DFT results

Ir<sub>4</sub>Rh<sub>3</sub> (space group I4/mmm, tetragonal) was studied in DFT-r2SCAN, where its electronic density of states at the Fermi level N(E<sub>F</sub>) equals 0.93 per eV per atom.

IrTi<sub>2</sub>V (space group P4/mmm, tetragonal) was studied in DFT-r2SCAN, where its shortest Ti–Ir bond length equals 2.69 Å and its shortest Ti–V bond length equals 2.70 Å.

NaRbSbTl (space group R3m, rhombohedral) was studied in r2SCAN+rVV10 shifted to the HSE06 gap, where its RI at 589 nm (polarization ⊥ c) equals 4.60 and its index of refraction along c at a wavelength of 589 nm equals 2.74.

Within DFT-r2SCAN, Rh<sub>2</sub>TaV (space group P4/mmm, tetragonal) (remark: With all its spins parallel, the crystal lies 13 meV per spin above this order in r2SCAN, which is far more than in the model. So its spins don't follow the model, and none of these values can be relied on) is found to have a mean V spin magnetic moment including the spin polarization it induces of 1.08 μB.

Within DFT-r2SCAN, double perovskite Gd<sub>2</sub>IrMgO<sub>6</sub> is found to have a n(O 2p) per atom summed over filled states of 5.0 and a centre of gravity of the occupied O 2p states with respect to the top of the valence band of -3.93 eV.

Within DFT-r2SCAN, SeZr (space group Pnma, orthorhombic) is found to have a zirconium electric field gradient (V<sub>zz</sub>) of -1.22 ×10²¹ V/m², a Zr quadrupolar asymmetry parameter η<sub>Q</sub> of 0.67, a size of the Zr NMR quadrupolar coupling C<sub>Q</sub> of 5.19 MHz, a highest ν<sub>NQR</sub>(Zr) of 1.45 MHz, a selenium electric field gradient (V<sub>zz</sub>) of 3.91 ×10²¹ V/m² and a Se quadrupolar asymmetry parameter η<sub>Q</sub> of 0.42.

GaGeI (space group Cmcm) was studied in r2SCAN with spin–orbit coupling, where its VB spin splitting equals 0.00 meV, its k-linear spin-splitting coefficient of the valence band equals 0.00 eV Å, its conduction-band spin splitting Δ<sub>c</sub> equals 0.00 meV and its spin-splitting parameter α of the conduction band equals 0.00 eV Å.

FrNaPo (space group P4/nmm, tetragonal) was studied in r2SCAN+rVV10, where its n(Po 6p) per atom summed over filled states equals 5.3 and its centre of gravity of the occupied Po 6p states with respect to the top of the valence band equals -0.69 eV.

Within r2SCAN+rVV10, C6H9NO7S (space group P-1) is found to have an energy offset between the first and second valence bands of 0.02 eV.

Within r2SCAN+rVV10, PuRb<sub>4</sub>S<sub>8</sub>Sm<sub>3</sub> (space group R-3m, rhombohedral) is found to have a Pu site magnetic moment without 4f moments of 4.73 μB.

Within DFT-r2SCAN, YPt5Sb (space group P4/mmm) is found to have a lightness in the CIE L*a*b* color space of 85, an a* value of -3, a b* value of 4 and a metric chroma C*<sub>ab</sub> of 5.

Ga<sub>2</sub>LaPt<sub>2</sub>Sr (space group P-3m1, trigonal) was studied in DFT-r2SCAN, where its volume-specific absorption cross-section σ<sub>abs</sub>/V of a small sphere in H₂O (400–700 nm) equals 28 μm²/μm³ and its volume-specific absorption cross-section σ<sub>abs</sub>/V of a small sphere in H₂O (700–1350 nm) equals 7.0 μm²/μm³.